Simulation summary

Na₃(NH₂)₂Br (P1̄) | HSE06+D3 | magnetic moment 0.0 μB/atom
LiC (Cmcm) | r²SCAN | density 1.90 g/cm³ | energy above competing phases 158 meV/atom | cohesive energy 4.53 eV/atom | states at Fermi level 0.17 per eV per atom [measured: LiC (orthorhombic, Immm): density = 1.31 g/cm³ (X-ray)]
Ca₂Pb₅Si (P4/mmm), wavelength: 532, thickness: 10 | PBEsol | least plasma energy over polarisations 4.31 eV | reflectance at 532 nm 81 % | plasmonic quality −ε1/ε2 at 532 nm 1.77 | lightness L* 93 | redness a* 0.00 | yellowness b* 2
Li₂HgSnTe₄ (I4̄2m) | r2SCAN+rVV10 | volume 32 Å³/atom